LaCuSi in P63/mmc, no. 194
functional: DFT-HSE06
formation energy: -0.69 eV per atom

Li3AgH4S4 in P2, no. 3
functional: rSCAN
orientationally averaged effective hole mass (harmonic average): 1.080 m₀

WSiO4 in I41md, no. 109
functional: PET-OMat-S (machine-learned potential)
V/N: 10.2 Å^3/atom

Zn2SeS in P3m1, 2 + 2 superlattice
functional: DFT-r2SCAN
V/N: 21.1 Å^3/atom

Ca2Mg4Se3S3 in P2/m, 1 + 1 superlattice
functional: DFT (LDA)
remark: doubtful
electron effective mass: 0.43 m₀

full-Heusler MnCo2Ge
functional: MACE-MPA-0 (machine-learned potential)
V/N: 11.8 Å^3/atom

YNi2SiGe in P4/nmm, 1 + 1 superlattice
functional: DFT-PBEsol
incompressibility: 145 GPa

TiCoPdIn in P4/nmm, no. 129
functional: DFT-PBEsol
V/N: 14.7 Å^3/atom

RuCoCuGa in P4mm, no. 99
functional: vdW-DF-cx
density of states within about 0.4 eV of the Fermi energy: 1.160 states/eV per atom
spin polarization near E_F: -31.10 %
maximum spin magnetic moment on a single atom: 0.944 μB

Hf2Zr2C in P4mm, 2 + 2 superlattice
functional: vdW-DF-cx
remark: doubtful: it includes the strain energy of another functional's geometry
formation energy: -0.29 eV per atom

Ti4MnCr in Cmmm, 1 + 1 superlattice
functional: PET-OMat-S (machine-learned potential)
VRH shear modulus G: 19.16 GPa
Young's modulus (Voigt–Reuss–Hill average): 54.69 GPa
polycrystalline Poisson's ratio ν (Hill average): 0.428
polycrystalline longitudinal sound velocity: 5.225 km s⁻¹
shear sound speed (polycrystalline): 1.859 km s⁻¹
elastic Debye temperature θ_D: 255.6 K

Hf4Fe3Ir in P4/mmm, no. 123
functional: DFT-r2SCAN
formation energy: -0.36 eV per atom

L1₁-ordered PtCu
functional: DFT-r2SCAN
formation energy: -0.19 eV per atom

Mg4NiPdAl2 in P-6m2, 3 + 3 superlattice
functional: DFT (LDA)
remark: doubtful: the k-mesh, or the interpolation on it, may be too coarse
density of states within about 0.4 eV of the Fermi energy: 0.334 states/eV per atom

PtPdNiGa in Pmmm, no. 47
functional: PET-OMat-S (machine-learned potential)
V/N: 14.0 Å^3/atom

VSnO4 in P-421m, no. 113, superlattice with a 2 + 2 repeat
functional: LAK
remark: doubtful
electron effective mass: 5.16 m₀